First-principles data

Q: What does rev-vdW-DF2 give for the reaction Al(CH3)3* → Al(CH3)2* + CH3* on Al-terminated RuAl(100) precovered with 2.5 Me-amd per nm² (1.61 nm² cell, Me-amd: N,N'-dimethylacetamidinate) (remark: the layer rearranges into a higher form than its reference, and a lower one may exist)?
A: The stretched Al-C bond length in the TS geometry (bond breaking) is 3.50 Å, the magnitude of the imaginary vibrational wavenumber at the saddle point, slab kept rigid is 206 1/cm, the q_Bader(ads) at the TS is -0.40 e and the ZPE correction to the forward barrier is -0.05 eV.

Task: estimate the rev-vdW-DF2 result for the reaction Al(C2H5)(CH3)* → Al(CH3)* + C2H5* on Al-terminated D023-ZrAl3(110).
Answer: stretched Al-C bond length in the TS geometry (bond breaking) 2.54 Å, magnitude of the imaginary vibrational wavenumber at the saddle point, slab kept rigid 67 1/cm, q_Bader(ads) at the TS -0.65 e and ZPE correction to the forward barrier -0.01 eV

Task: estimate the rev-vdW-DF2 result for the reaction Al(CH3CH(CH2)CH3)2(iPr-amd)* → Al(CH3CH(CH2)CH3)(iPr-amd)* + CH3CH(CH2)CH3* on Al-terminated NiAl(100) (iPr-amd: N,N'-diisopropylacetamidinate).
Answer: stretched Al-C bond length in the TS geometry (bond breaking) 3.45 Å, magnitude of the imaginary vibrational wavenumber at the saddle point, slab kept rigid 22 1/cm, q_Bader(ads) at the TS -3.14 e and ZPE correction to the forward barrier -0.06 eV

Task: estimate the rev-vdW-DF2 result for the reaction Al(CH2CHCH2)* → Al* + CH2CHCH2* on Al-terminated Ni2Al3(10-11).
Answer: stretched Al-C bond length in the TS geometry (bond breaking) 3.66 Å, magnitude of the imaginary vibrational wavenumber at the saddle point, slab kept rigid 40 1/cm, q_Bader(ads) at the TS -1.91 e and ZPE correction to the forward barrier -0.01 eV